TASK gives a (110)-oriented surface of ZrNbRu₂ in Fm-3m (slab thickness = 6.7 Å) a work function Φ of 4.02 eV. LDA gives a (001)-oriented surface of YNi₄As₂ in P4₂/mnm (slab thickness = 5.6 Å) a work function Φ of 4.37 eV. HSE predicts that a (110)-oriented surface of Nb₅Mo in P4/mmm (slab thickness = 6.9 Å) has a work function Φ of 4.68 eV. GGA-PBEsol gives a (100)-oriented surface of Mo₂Rh₂Pt₅ in C2/m (slab thickness = 8.2 Å) a work function Φ of 5.10 eV. v2-sregTM gives a (10-10)-oriented surface of MgLaPd₂Ge₂ in P-3m1 (slab thickness = 15.0 Å) a work function Φ of 4.41 eV. r²SCAN gives a (100)-oriented surface of HfNiGe₂ in P4/nmm (slab thickness = 7.6 Å) a work function Φ of 4.29 eV. HSE03 gives a (101)-oriented surface of La₂Sb in P4/nmm (slab thickness = 16.4 Å) a work function Φ of 2.49 eV. r2SCAN+rVV10 gives the (110) surface of Co2ZnAl3 in P4/mmm (6.1 Å film) a work function Φ of 4.68 eV. HISS gives the (10-10) surface of MnCoGe in P63/mmc (7.0 Å film) (remark: doubtful: the cells may be in different spin or electronic states, so their differences needn't come from the stated change) a work function Φ of 4.66 eV. rVV10 predicts that a 2D slab of CuNb₂Se₆ in C2/m (1-layer-thick film) has a work function Φ of 5.22 eV. GGA-PBEsol predicts that a (001)-oriented surface of Ti₅NbZn₆ in Immm (slab thickness = 11.9 Å) has a work function Φ of 4.06 eV. r2SCAN+SOC predicts that a (110)-oriented surface of V₃W in Fm-3m (slab thickness = 6.4 Å) has a work function Φ of 4.91 eV. PBEsol+SOC gives the (110) surface of Zr2FeIn in P4/mmm (6.7 Å film) a work function Φ of 4.04 eV. MGGAC gives a (110)-oriented surface of Mn₂NiAl₃ in P4/mmm (slab thickness = 7.8 Å) a work function Φ of 4.60 eV. LDA gives a (001)-cut slab of Fe₄Zn₃ (slab thickness ca. 10 Å, Miller indices {100} in the underlying cubic lattice, Hg substitution at the outermost Zn positions) a work function Φ of 4.68 eV. vdW-DF2 gives a (110)-oriented surface of IrPt₈ in I4/mmm (slab thickness = 5.9 Å) a work function Φ of 5.60 eV. LDA gives a (11-20)-oriented surface of AlB2-type tantalum diboride in P6/mmm (slab thickness = 7.7 Å) a work function Φ of 5.07 eV. As measured, TaB2 (P6/mmm) has a work function of 4.09 eV (298 K). SOGGA gives a (101)-oriented surface of MgHf₄Zr₅ in P4/mmm (slab thickness = 9.3 Å) a work function Φ of 3.43 eV. PBEsol+SOC gives a (010)-oriented surface of FeCoSi in Pnma (slab thickness = 3.7 Å) a work function Φ of 4.82 eV. r²SCAN predicts that a (100)-oriented surface of beta-molybdenum digermanide in I4/mmm (slab thickness = 6.6 Å) has a work function Φ of 4.68 eV. BLYP predicts that a (010)-oriented surface of ZrTaC₂ in C2/m (slab thickness = 4.8 Å) has a work function Φ of 3.02 eV. GGA-PBEsol predicts that the (101) surface of CaZr4Zn5 in P4/mmm (13.2 Å film) has a work function Φ of 3.76 eV. PBEsol+U+SOC gives a (10-10)-cut slab of YZn₂Ga (≈7-Å-thick layer, indices in the ordered crystal's lattice basis) a work function Φ of 3.14 eV. vdW-DF gives the (11-20) surface of Sr2P in R-3m (11.1 Å film) a work function Φ of 1.89 eV.